DFT results

FeGaB in Pmmm by DFT (r2SCAN) (remark: the magnetic order is undecided) → largest atomic magnetic moment 2.73 μB, μ_0M 0.21 T, magnitude of the spin polarization at the Fermi level 17 %, lowest energy among non-FM spin configurations, referenced to FM -2 meV per magnetic atom
Fe5Co3Ni2 in R-3m by DFT (r2SCAN) → largest atomic magnetic moment 3.09 μB, μ_0M 2.26 T, magnitude of the spin polarization at the Fermi level 79 %, lowest energy among non-FM spin configurations, referenced to FM 84 meV per magnetic atom
NiSi2O5 in C2/c by r²SCAN+U (remark: the magnetic order is undecided) → largest atomic magnetic moment 1.67 μB, μ_0M 0.00 T, lowest energy among non-FM spin configurations, referenced to FM 0.0 meV per magnetic atom
Zr4Ta2Mn7 in R-3m by DFT (r2SCAN) (remark: the magnetic order is undecided) → largest atomic magnetic moment 3.19 μB, μ_0M 0.14 T, magnitude of the spin polarization at the Fermi level 4 %